{"formula": "tetragonal niobium monophosphide (NbP)", "sg": "I41md, no. 109", "case": "freestanding 1.25-nm-diameter nanowire oriented along the [110] direction, wire stoichiometry Nb18P18, 36 atoms in the 1D unit cell", "xc": "RPBE on rescaled r2SCAN geometries", "remark": "partly reconstructed from the ideal cut; functionals differ widely on its moments; its moments gain little, and may vanish with more k-points", "largest atomic magnetic moment [μB]": 0.45, "lowest atomic magnetic moment (negative if opposed to the largest) [μB]": -0.02, "net sum of the atomic magnetic moments (per 36-atom cell) [μB]": 0.60}
{"formula": "(-111)-oriented monoclinic HfO2 after surface hydroxylation (2.3 × 10¹⁴ terminal and 2.3 × 10¹⁴ bridging OH groups/cm²)", "case": "N atom (in C6H18HfN3; bonded to 2 C and Hf, and to Hf of the surface; one of 2 alike) of reacted Hf(NMe2)4 (split into C6H18HfN3 (on Hf and O) and C2H7N (with H from the slab, with no bond to the surface)), θ = 0.76 nm⁻²", "xc": "r2SCAN+rVV10", "remark": "other products may be lower", "shortest bond length N-C [Å]": 1.47, "longest bond length N-C [Å]": 1.48, "bond length N-Hf [Å]": 2.17, "bond length N-Hf (to the surface) [Å]": 2.35, "height above the adsorbate-free surface's top heavy atom [Å]": 0.6}
{"formula": "threefold-coordinated Si atom with one dangling bond and three Si neighbours, near the interface between Al2O3 and Si(001)", "case": "0.9 Å into the Si from interface 1, the upper (001) face of Si against Al2O3, total charge 0, reaction: Si• + HF → Si-F + H", "xc": "LC-ωPBE", "remark": "one path at one site in one model; the start was held apart, and is no minimum; the released atom ends up bonded, not free; more than one step, with one saddle converged; the path dips below its start; not checked against measurements", "forward barrier [eV]": 0.86}
{"formula": "bare Cu(100) surface", "case": "ordered monolayer of the phosphonic acid C12H11O3P (R-PO(OH)2 → RPO3H* + ½ H2, R = biphenyl-4-yl), 4.51 molecules/nm², 2 per cell", "xc": "rev-vdW-DF2", "mean number of bonds to the surface [per molecule]": 3, "mean bond length from the molecule's O to the surface's Cu [Å]": 2.13}
{"formula": "gaseous VF", "case": "name: vanadium monofluoride", "xc": "r2SCAN-D4//ωB97X-D3(BJ)", "remark": "not checked against measurements", "vertical ionization energy [eV]": 7.67, "adiabatic ionization energy [eV]": 7.61, "vertical electron affinity [eV]": 0.67, "adiabatic electron affinity [eV]": 0.68, "anion vertical detachment energy [eV]": 0.72}
{"formula": "gas-phase reaction B(OMe)3 + H2O → B(OH)(OMe)2 + MeOH", "xc": "transition-state theory on ωB97M(2)//PBE0-D3(BJ)", "remark": "not checked against measurements; the barrier from the reactants' complex may be much higher", "log10 of the rate per molecule in s⁻¹ under 100 Pa of the co-reactant (200 °C)": -8.2, "log10 of the rate per molecule in s⁻¹ under 100 Pa of the co-reactant (300 °C)": -6.3, "log10 of the rate per molecule in s⁻¹ under 100 Pa of the co-reactant (400 °C)": -4.9}
{"formula": "gaseous SiH2(NsBu2)⁺", "case": "singlet, cation of: (di-sec-butylamido)dihydridosilicon", "xc": "ωB97X-D3(BJ)", "zero-point energy [eV]": 7.415}
{"formula": "zinc-blende AlAs", "sg": "F-43m", "case": "O migration by the interstitial mechanism, path: the lowest for long-range travel, charge -2", "xc": "r²SCAN", "remark": "a rival form or path lies close; not checked against measurements", "migration barrier at a hydrostatic volume change of -1.5% [eV]": 2.453, "migration barrier at a hydrostatic volume change of +1.5% [eV]": 2.511, "migration barrier at -2% biaxial strain in the (001) plane in the most favourable orientation [eV]": 2.369, "migration barrier at +2% biaxial strain in the (001) plane in the most favourable orientation [eV]": 2.481, "migration barrier at -1% strain under uniaxial stress along [110] in the most favourable orientation [eV]": 2.408, "migration barrier at +1% strain under uniaxial stress along [110] in the most favourable orientation [eV]": 2.417}
{"formula": "dissociative electron attachment to gas-phase NiCl2(OH2) giving NiCl(OH2)⁻ (a weakly bound complex of fragments) + Cl", "xc": "r2SCAN-D4//ωB97X-D3(BJ)", "remark": "not checked against measurements; a ground state's spin is unsure", "thermochemical threshold energy at 0 K [eV]": 2.93}
{"formula": "wurtzite gallium mononitride", "case": "iron dopant on a gallium site, charge -1, spin 2, about Cs symmetry, nucleus: Ga with 4 N at 1.91 to 1.96 Å, 3.17 Å from the atom with the most spin, mean of 2 alike", "xc": "HSE06", "remark": "the isotropic part lacks core polarization", "isotropic ⁶⁹Ga hyperfine coupling a [MHz]": 10.5, "axial ⁶⁹Ga hyperfine coupling b (A∥ = a + 2b) [MHz]": 0.67}
{"formula": "gaseous AlBr2I⁺", "case": "doublet, cation of: dibromoiodoaluminium", "xc": "ωB97X-D3(BJ)", "highest Hirshfeld spin population on one Br atom": 0.28, "Hirshfeld spin population on the I atom": 0.71}
{"formula": "amorphous InGaZnO4 (a-InGaZnO4)", "case": "Zn atom (neighbours O at 1.90, 1.91 and 1.98 Å; H at 1.70 Å; nearest metal Ga at 2.94 Å; 1.7 Å from the defect) at an O vacancy holding one H (charge -1; as H on metal; the missing O was bonded to 1 In, 1 Ga and 1 Zn; nearest metals Zn at 2.0 Å, In at 2.1 Å, Ga at 2.2 Å, Ga at 2.6 Å and Ga at 2.9 Å)", "xc": "r²SCAN", "remark": "not checked against measurements; a learned potential made the glass; it may ionize in a larger cell; metals trap two of the electrons, and in HSE06 such forms are almost never as stable as charge +1; without the cell's charged background, about 0.2 eV higher per unit of positive charge; with the core hole its sign may differ", "initial-state Zn 1s binding-energy shift (relative to its element's mean in the defect-free film) [eV]": 0.31, "initial-state Zn 1s binding-energy shift (relative to the same atom without the defect) [eV]": 0.56}
{"formula": "reaction H3PO4(g) + e⁻ → HOPO2OH⁺(g) + H(g) + 2e⁻", "case": "parent molecule: phosphoric acid", "xc": "ωB97M-V//ωB97X-D3(BJ)", "remark": "not checked against measurements", "thermochemical threshold energy at 0 K [eV]": 15.41}
{"formula": "zincblende boron monophosphide", "sg": "F-43m, no. 216", "case": "tungsten dopant on a boron site, q = +1, 2 unpaired spins, without phonon-carrier scattering", "xc": "PBEsol (partly with r2SCAN force constants) + T-matrix and Boltzmann transport", "remark": "the same calculation in r2SCAN missed its lab check on dopants that give free carriers; leaves out scattering by the defect's spin or reorientation; rough, as it's largely extrapolated to long waves; from a small supercell, whose images affect the defect strongly", "lattice thermal conductivity at 300 K (1e21 defects/cm³) [W/(m K)]": 25.7}
{"formula": "trigonal nickel hydride (Ni2H)", "sg": "P-3m1, no. 164", "xc": "r2SCAN+rVV10//rev-vdW-DF2", "remark": "only collinear orders in a small cell were searched", "net magnetic moment per formula unit [μB]": 0.78, "largest atomic moment [μB]": 0.39}
{"formula": "antipolar orthorhombic (Pbca) HfO2 with Zr on 75% of the cation sites, with the dopants filling adjacent cation planes in turn, normal to the polar phase's a axis", "case": "Zr24Hf8O64 supercell, zero stress", "xc": "r2SCAN+rVV10", "computed band gap (counting any defect levels) [eV]": 4.4}